LaGaTe₂ [Pmc2₁] was studied in DFT-PBEsol, where its average volume per atom equals 28 Å³/atom.